First-principles data

Al<sub>2</sub>CrMnN<sub>4</sub> [I-4] | r²SCAN | K<sub>0</sub> 189 GPa
GeHfSe<sub>3</sub> [R3m] | r2SCAN+rVV10 | K<sub>0</sub> 28 GPa